Calculated properties

Within r2SCAN ΔSCF on r2SCAN+rVV10 geometries, a surface O atom (bonded to Si, and to Ge of the adsorbate; 0.4 Å below the adsorbate-free surface's top heavy atom) beside the adsorbed product of the step Ge-O-H* + HfCl4 → Ge-O-HfCl3* + HCl (earlier: GeCl4 binds at O-H and loses Cl as HCl, then H2O replaces the grafted group's Cl with OH, releasing HCl (three times)) on α-cristobalite SiO2(101) surface with 4.9 single silanol groups per nm² (θ = 0.61 nm⁻²) (remark: its lab check passed, but had no case like this; the product may have lower forms) is found to have a binding energy E_b of the oxygen 1s level with respect to the vacuum level of the surface without adsorbates (calibrated to one measured line) of 537.61 eV, a XPS chemical shift of O 1s from the substrate component of -0.36 eV, an O 1s XPS shift due to initial-state effects, measured from the substrate's own peak of 0.15 eV and a final-state term of ΔE_B(O 1s) relative to the substrate peak of -0.51 eV.